α-cristobalite SiO2(101) surface with 4.9 single silanol groups per nm², band of the rock of CH3 bonded to Si (mixed with the antisymmetric Si-C stretch of CH3 bonded to Si; the 2nd highest in wavenumber of 3 such; 2 modes per cell) at the reacting site before the step O-SiMe3* + GaMe3 → O-GaMe2* + SiMe4 (earlier: SiMe3(NMe2) binds at O-H and loses NMe2 as HNMe2), 1.6 nm² cell; r2SCAN+rVV10; relative contribution of the named vibration to the band 58 %
hydroxylated monoclinic HfO2(-111), with 2.3 terminal OH and 2.3 bridging OH per nm², O atom (in H3OSi; bonded to H and Si, and to Hf of the surface) of the adsorbed product of the step O-SiH2(NHtBu)* + H2O → O-SiH2(OH)* + tBuNH2 (earlier: SiH2(NHtBu)2 binds at O-H and loses NHtBu as tBuNH2), coverage 0.76 per nm²; PBEsol ΔSCF on r2SCAN+rVV10 geometries (remark: its lab check passed, but had no case like this; the product may have lower forms); binding energy Eb of the oxygen 1s level with respect to the vacuum level of the surface without adsorbates (calibrated to one measured line) 537.90 eV; ΔEB(O 1s) relative to the substrate line 2.55 eV
reaction Ru(C6H6)(chd)* → Ru(C6H6)* + chd* on Ru(10-15) precovered with 11.8 H per nm², 1.69 nm² cell, chd: 1,3-cyclohexadiene; rev-vdW-DF2 (remark: this method missed its lab check on clean surfaces' barriers; an adsorbate's ring lies on the surface, and has nearly left its metal; DFT didn't follow the whole path); forward activation barrier from the adsorbed reactant 0.43 eV
H loss from adsorbed SiH3N(CH3)2 to give SiH2N(CH3)2* and H* on the Co/Si termination of CoSi(100) after preadsorption of 3.4 CH2CHCH2/nm², 1.17 nm² cell; harmonic transition-state theory on RPBE//rev-vdW-DF2 (remark: an adsorbed state may be short-lived; it may split as it lands; the barrier may be too high, as the path starts above the reactants' lowest state; the layer rearranges into a higher form than its reference, and a lower one may exist; may be too fast, as any rise to the separated fragments isn't counted; the reactant is unbound in this method, so this means little); log10 k_fwd (s⁻¹) at 200 °C 6.9; log10 k_fwd (s⁻¹) at 300 °C 7.9; log10 k_fwd (s⁻¹) at 400 °C 8.6
oxygen interstitial close to the amorphous HfO2/amorphous InGaZn4O7 interface, 5.1 Å into the amorphous InGaZn4O7 from interface 2, bonded to 2 Ga + 2 Zn at charge 0, bonded to 2 Ga + 2 Zn at charge -2; HSE06 (remark: one site in one model; a metastable level; the glass itself may hold the carrier; the defect moves or rebonds away from this site; this method missed its lab check); (0/-1) charge transition level above the VBM of amorphous InGaZn4O7 2.04 eV; depth of the (0/-1) defect level below the conduction band edge of amorphous InGaZn4O7 0.43 eV; (0/-1) charge transition level above the VBM of amorphous HfO2 2.08 eV; depth of the (0/-1) defect level below the conduction band edge of amorphous HfO2 3.48 eV
4H-silicon carbide, P_Si–v_C complex, on the hexagonal site of Si and the quasi-cubic site of C, net spin 1 μB at charge 0 and 0 μB at charge -1; HSE06 (remark: such barriers missed their lab check, and real ones can be far lower); electron capture barrier Eb (classical, CCD, initial charge state q = 0) 0.03 eV; Marcus electron-capture barrier, q = 0 0.02 eV; Marcus-theory energy barrier to hole capture, initial charge -1 1.59 eV
wurtzite GaN in P63mc, In on Ga's site next to interstitial H, net spin 1 μB at charge 0 and 0 μB at charge -1, in a metastable form at charge 0; HISS + one-dimensional multiphonon theory with HSE06 coupling (remark: one charge is never the lowest (negative U); the pair isn't bound at some charges; such values missed their lab check badly, and real capture can be far faster); direct nonradiative multiphonon electron capture cross section at T = 300 K, initial charge state 0 6.7e-15 cm²
(0001) face of beta-Si3N4 carrying 6.0 NH2 sites and 6.0 NH sites per nm², band of the antisymmetric N-H stretch of weakly hydrogen-bonded NH2 bonded to Si (the higher in wavenumber of 2 such; one mode per cell) at the reacting site after the step N-H* + HfI4 → N-HfI3* + HI, 1.5 nm² cell; rev-vdW-DF2 (remark: such values missed their lab check in r2SCAN+rVV10; the product may have lower forms); harmonic vibrational frequency 3511 cm⁻¹